| formula | system | functional | remark | result |
|---|---|---|---|---|
| amorphous InGaZnO4 | Zn atom (bonded to 3 O; to 4 O without the defect; 2.38 Å from the defect) at interstitial H (charge -1; as a hydroxyl; nearest metals Zn at 2.4 Å, Ga at 2.4 Å, Zn at 2.5 Å, In at 2.7 Å and In at 2.8 Å) | r²SCAN | not checked against measurements; a learned potential made the glass; metals trap two of the electrons, and in HSE06 such forms are almost never as stable as charge +1; without the cell's charged background, about 0.2 eV higher per unit of positive charge; with the core hole its sign may differ | initial-state Zn 1s binding-energy shift (relative to its element's mean in the defect-free film) 0.82 eV; initial-state Zn 1s binding-energy shift (relative to the same atom without the defect) 0.78 eV |
| amorphous SiO2 with 4.1 OH per nm² | reaction O-H* + RuO4 → O-RuO3(OH)* at a full inhibitor layer of trimethoxy(phenyl)silane (bound by SiPh(OMe)3 + H* → SiC8H11O2* + CH4O; 2.1 per nm²), less one molecule per cell,, 1.45 nm² cell, gas at 10 Pa | transition-state theory on optB88-vdW//r²SCAN+rVV10 | not checked against measurements; a lower path may exist; one patch of a glass that a learned potential made; the reference layer relaxed to a lower form; the slab has a lower form; with estimated vibrations | log10 of the rate constant of the reaction from the adsorbed state in s⁻¹ (250 °C) -1.8 |